DFT results

Calculations on Sr5CaRu3H18 (space group Imm2) with r²SCAN yield a H$_{2}$ release energy of 2.08 eV per molecule and a first-step weight loss due to H$_{2}$ release of 1.89 %.

With r²SCAN, we obtain for the sodium gallium hydride NaGaH$_{4}$ (space group I4$_{1}$/a) (remark: the crystal is unstable) a H$_{2}$ release energy of 0.06 eV per molecule.

With r²SCAN, we obtain for the lithium magnesium hydride LiMgH$_{3}$ (space group R3c) (remark: the crystal is unstable) a H$_{2}$ release energy of 0.75 eV per molecule.

With r²SCAN, we obtain for the lithium iron aluminum hydride LiFeAlH$_{6}$ (space group P312) (remark: the crystal is unstable) a H$_{2}$ release energy of 0.06 eV per molecule.

With r²SCAN, we obtain for the magnesium rhodium hydride Mg$_{3}$Rh$_{2}$H$_{12}$ (space group R3) a H$_{2}$ release energy of 0.34 eV per molecule and a first-step weight loss due to H$_{2}$ release of 1.73 %.